First-principles data

r²SCAN+U gives MgV4O9 (P4/n, no. 85) a density of 3.84 g/cm³.
r2SCAN predicts that Y2Zr8O19 (P-4m2, no. 115) has a density of 5.89 g/cm³.
r²SCAN+rVV10 predicts that PuTe (Fm-3m) has a density of 9.91 g/cm³. Measurements on it find a density of 10.33 g/cm³ (NaCl type, from X-ray cell).
r2SCAN predicts that BaSeO4 (Pnma, no. 62) has a density of 4.90 g/cm³.
r²SCAN+U gives Ca2ZnFeO6 (R-3, no. 148) a density of 4.56 g/cm³.
r2SCAN gives URhGa5 (P4/mmm, no. 123) a density of 9.05 g/cm³.
r²SCAN+rVV10 predicts that HfTe3 (Cmcm) (remark: elastically unstable) has a density of 7.88 g/cm³.
r2SCAN gives MgIr2Ga2 (P4/mbm, no. 127) (remark: elastically unstable) a density of 12.1 g/cm³.
r2SCAN gives cuprite-type Ag2O (remark: elastically unstable) a density of 7.15 g/cm³. In the lab, it shows a density of 7.14 g/cm³ (298 K).
r2SCAN gives Au6ZnSn (C2/m, no. 12) (remark: elastically unstable) a density of 15.4 g/cm³.
r2SCAN predicts that La2YZn2Ga2 (R-3m, no. 166) has a density of 6.69 g/cm³.
r2SCAN gives Sc2C (P63/mmc, no. 194) (remark: elastically unstable) a density of 3.13 g/cm³.
r2SCAN gives Ba4BiInO8 (Cmmm, no. 65) a density of 6.88 g/cm³.
r2SCAN predicts that La8MgAl2 (Immm, no. 71) has a density of 5.57 g/cm³.
r2SCAN predicts that Y6Al2O (Fm-3m) has a density of 4.58 g/cm³.
r²SCAN+rVV10 gives Ru2Re(NH3)10Cl10 (C2/m, no. 12) a density of 2.63 g/cm³.
r2SCAN gives Sr6RuIr2O12 (C2/m) a density of 6.90 g/cm³.
r2SCAN gives CaAu5Ga (I-4m2, no. 119) (remark: elastically unstable) a density of 13.6 g/cm³.
r2SCAN predicts that CuNiSe4 (C2/m, no. 12) (remark: elastically unstable) has a density of 6.55 g/cm³.
r2SCAN predicts that YMg2Zn2 (I4/mmm, no. 139) (remark: elastically unstable) has a density of 4.26 g/cm³.
r2SCAN predicts that ZrNb2Co9 (R-3m) has a density of 8.69 g/cm³.
r2SCAN predicts that La2IrPt3Sn4 (P-4m2) has a density of 11.3 g/cm³.
r2SCAN gives Pd2ZrGa (Fm-3m) a density of 9.42 g/cm³.
r2SCAN predicts that AgIn5Ga4 (P4/mmm, no. 123) has a density of 7.32 g/cm³.